| Formula | Space group | Theory | Mean electron mass [m_e] |
|---|---|---|---|
| In3VO7 | Cmcm | r2SCAN | 1.50 |
| Rb6AuBr2Cl3 | C2/m | r2SCAN+rVV10 | 0.99 |
| NaSr3Br7 | Cmcm | r2SCAN+rVV10 | 0.37 |
| KNdP4O12 | P21 | r2SCAN | 0.59 |
| Gd2MgCoO6 | R-3, No. 148 | r2SCAN+U | 15.00 |
| Rb3AcNb2O8 | P-3m1, No. 164 | r2SCAN | 0.53 |
| C14H12BNO8 | P-1, No. 2 | r2SCAN+rVV10 | 7.10 |
| BaMg30MnO32 | P4/mmm, No. 123 | r2SCAN+U | 0.36 |
| Ba3AsOCl | P21/m | r2SCAN+rVV10 | 0.70 |
| BaErAgSe3 | Cmcm, No. 63 | r2SCAN+rVV10 | 0.64 |
| TlBa2LaO5 | Cmc2_1, No. 36 | r2SCAN | 0.44 |
| FeSn2V3(PO4)6 | P1 | r2SCAN+U | 23.00 |
| LuMoO4Cl | P-1, No. 2 | r2SCAN | 2.00 |
| C10H4O4Pb | P-1 | r2SCAN+rVV10 | 4.90 |
| Ba3MnS5 | I4/mcm | r2SCAN+rVV10 | 3.00 |
| Pb(PF6)2 | P-4m2, No. 115 | r2SCAN+rVV10 | 1.40 |
| Na3PtF7 | Cm | r2SCAN | 5.10 |
| K3VO3Se | P2_1/m, No. 11 | r2SCAN | 6.80 |
| CsLu5Se8 | C2/m, No. 12 | r2SCAN+rVV10 | 0.48 |
| Ra2FePaO6 | Fm-3m, No. 225 | r2SCAN+U | 6.80 |
| C7H8N2O | P2_1, No. 4 | r2SCAN+rVV10 | 2.70 |
| Ag2RuF6 | P4/mnc, No. 128 | r2SCAN | 18.00 |
| C5H15NO7P2 | P-1, No. 2 | r2SCAN+rVV10 | 1.20 |
| MgSnVCl6 | P-31c, No. 163 | r2SCAN+U | 1.30 |
| Cs3La3US8 | R-3m, No. 166 | r2SCAN+rVV10 | 3.10 |
| C15H14O2S | P-1 | r2SCAN+rVV10 | 6.60 |
| Ce3CuSiS7 | P6_3, No. 173 | r2SCAN | 14.00 |
| CsK2LiCl4 | Cmcm | r2SCAN+rVV10 | 0.46 |
| BaHfN2 | P4/nmm, No. 129 | r2SCAN | 0.33 |
| La3AgSnS7 | P6_3, No. 173 | r2SCAN | 1.40 |
| Na6MnTe4 | P6_3mc, No. 186 | r2SCAN+rVV10 | 0.39 |
| TlPb2BrF4 | P4/mmm, No. 123 | r2SCAN | 0.46 |